Calculated properties

## Co4Mn3Fe (Im-3m)
DFT (PBEsol) results
remark: without LO-TO splitting
highest phonon wavenumber at q = 0 (without LO–TO splitting): 321 cm-1

## rhombohedral AuSiAs (R3m), uniaxially strained by +1.5% along [11-20]
DFT (r2SCAN) results
remark: without LO-TO splitting
highest phonon wavenumber at q = 0 (without LO–TO splitting): 482 cm-1

## trigonal Hf2Ti2CN3 (P-3m1)
SevenNet-0 (machine-learned potential) results
remark: without LO-TO splitting
highest phonon wavenumber at q = 0 (without LO–TO splitting): 650 cm-1

## orthorhombic lead cadmium tin selenide PbCdSn2Se4 (Pmmm), shear strain of +1.12% between the [100] and [010] directions
DFT-LDA results
remark: without LO-TO splitting
highest phonon wavenumber at q = 0 (without LO–TO splitting): 148 cm-1

## triclinic In2AlGaB2N6 (P1)
DFT (r2SCAN) results
remark: without LO-TO splitting
highest phonon wavenumber at q = 0 (without LO–TO splitting): 1285 cm-1

## hexagonal intermetallic AuSn (P-6m2), at the lattice parameters of AuAl
DFT (PBEsol) results
remark: without LO-TO splitting
highest phonon wavenumber at q = 0 (without LO–TO splitting): 208 cm-1

## monoclinic Sr2Lu2Cu2Se3S3 (Cm), under uniaxial strain of +3% in the [010] direction, other dimensions fixed
DFT (PBEsol) results
remark: without LO-TO splitting
highest phonon wavenumber at q = 0 (without LO–TO splitting): 284 cm-1

## rhombohedral indium zinc gallium selenide InZn3GaSe6 (R3m)
rVV10 results
remark: without LO-TO splitting
highest phonon wavenumber at q = 0 (without LO–TO splitting): 245 cm-1

## triclinic MgHgPb2As3P (P1), at the lattice parameters of MgHgSn2As3P
DFT (PBEsol) results
remark: without LO-TO splitting
highest phonon wavenumber at q = 0 (without LO–TO splitting): 368 cm-1

## Pb2Sn2Se2TeS (Cm)
DFT (PBEsol) results
remark: doubtful: this method may have relaxed the cell to another structure than the given one; without LO-TO splitting
highest phonon wavenumber at q = 0 (without LO–TO splitting): 169 cm-1

## orthorhombic Cd2Hg2SSeTe2 (Cmm2)
DFT (PBEsol) results
remark: without LO-TO splitting
highest phonon wavenumber at q = 0 (without LO–TO splitting): 247 cm-1

## CuBaF3 (Pm-3m)
PET-MAD-S 1.6 (machine-learned potential) results
remark: without LO-TO splitting
highest phonon wavenumber at q = 0 (without LO–TO splitting): 366 cm-1

## monoclinic Cs2Cd2SSe2 (C2/m), -1% isotropic strain within the (100) plane
DFT (PBEsol) results
remark: without LO-TO splitting
highest phonon wavenumber at q = 0 (without LO–TO splitting): 336 cm-1

## orthorhombic RuB2
PET-OMat-S (machine-learned potential) results
remark: without LO-TO splitting
highest phonon wavenumber at q = 0 (without LO–TO splitting): 802 cm-1

## EuMnSbF (Pmmn), at 1.5 GPa
DFT (PBEsol) results
remark: without LO-TO splitting
highest phonon wavenumber at q = 0 (without LO–TO splitting): 275 cm-1

## LiTaRuPb (F-43m)
DFT (PBEsol) results
remark: without LO-TO splitting
highest phonon wavenumber at q = 0 (without LO–TO splitting): 397 cm-1

## rhombohedral intermetallic Hf2NiSn3 (R-3m), at the lattice parameters of Hf2NiAl3
DFT (PBEsol) results
remark: without LO-TO splitting
highest phonon wavenumber at q = 0 (without LO–TO splitting): 401 cm-1

## orthorhombic InTeS (Cmcm)
HISS results
remark: without LO-TO splitting
highest phonon wavenumber at q = 0 (without LO–TO splitting): 259 cm-1

## tetragonal beryllium mercury selenide BeHg4Se5 (I-4), -2% isotropic strain within the (001) plane
DFT (r2SCAN) results
remark: without LO-TO splitting
highest phonon wavenumber at q = 0 (without LO–TO splitting): 446 cm-1

## monoclinic C6N4 (P2_1/c)
r2SCAN+D3(BJ) results
remark: without LO-TO splitting
highest phonon wavenumber at q = 0 (without LO–TO splitting): 2333 cm-1

## monoclinic yttrium lead bismuth oxide YPb2BiO6 (C2/m), at the lattice parameters of YPb2SbO6
DFT (PBEsol) results
remark: without LO-TO splitting
highest phonon wavenumber at q = 0 (without LO–TO splitting): 704 cm-1

## rhombohedral Ga5N2As2Sb (R3m)
PET-OMAD-S (machine-learned potential) results
remark: without LO-TO splitting
highest phonon wavenumber at q = 0 (without LO–TO splitting): 585 cm-1

## In2Ga2S3Se (Cm), +2% biaxial strain in the (100) plane
rVV10 results
remark: without LO-TO splitting
highest phonon wavenumber at q = 0 (without LO–TO splitting): 300 cm-1

## tetragonal intermetallic NbFePt2 (P4/mmm)
DFT (r2SCAN) results
remark: without LO-TO splitting
highest phonon wavenumber at q = 0 (without LO–TO splitting): 201 cm-1

## triclinic indium aluminum gallium telluride In2AlGaTe6 (P1)
DFT (PBEsol) results
remark: without LO-TO splitting
highest phonon wavenumber at q = 0 (without LO–TO splitting): 322 cm-1

## tetragonal intermetallic Hf3Fe2Ni (P4/mmm)
BLYP results
remark: without LO-TO splitting
highest phonon wavenumber at q = 0 (without LO–TO splitting): 208 cm-1

## cubic lanthanum scandium sulfide LaSc3S4 (Pm-3m), +0.75% isotropic strain within the (001) plane
DFT (r2SCAN) results
remark: without LO-TO splitting
highest phonon wavenumber at q = 0 (without LO–TO splitting): 380 cm-1

## cubic palladium copper antimonide PdCu4Sb (F-43m), shear strain of +3.38% between the [001] and [110] directions
DFT (PBEsol) results
remark: without LO-TO splitting
highest phonon wavenumber at q = 0 (without LO–TO splitting): 338 cm-1

## monoclinic cadmium mercury sulfide CdHgS2 (C2), +1.2% isotropic strain within the (010) plane
DFT (PBEsol) results
remark: without LO-TO splitting
highest phonon wavenumber at q = 0 (without LO–TO splitting): 319 cm-1

## orthorhombic intermetallic Ca2Pt5AuAl4 (Cmmm), uniaxially strained by +0.75% along [001]
DFT (PBEsol) results
remark: without LO-TO splitting
highest phonon wavenumber at q = 0 (without LO–TO splitting): 416 cm-1

## Ti2CN4 (P-3m1)
MACE-MPA-0 (machine-learned potential) results
remark: without LO-TO splitting
highest phonon wavenumber at q = 0 (without LO–TO splitting): 2098 cm-1

## orthorhombic cobalt manganese nickel boride Co2MnNiB2 (Fmm2), shear strain of +0.75% between the [001] and [100] directions
MACE-MPA-0 (machine-learned potential) results
remark: without LO-TO splitting
highest phonon wavenumber at q = 0 (without LO–TO splitting): 498 cm-1